First-principles data

| Formula | Symmetry | Case | Functional | Remark | Result |
|---|---|---|---|---|---|
| FeNi5 | P4/mmm, No. 123 | - | DFT-PBEsol | - | min. optical phonon freq. at Γ (imag. as negative) 115.5 cm-1 |
| La4Se5S | P-1, No. 2 | - | PET-MAD-S 1.6 (machine-learned potential) | - | cell volume per atom 34 Å³/atom |
| MnPt8 | I4/mmm, No. 139 | strained +2.25% in shear between [100] and [001] | DFT-PBEsol | without LO-TO splitting | highest-frequency Γ mode without LO–TO splitting 216 cm-1 |
| Ca2MgSe3 | P-3m1, No. 164 | - | vdW-DF3-opt2 | - | min. optical phonon freq. at Γ (imag. as negative) 91.04 cm-1 |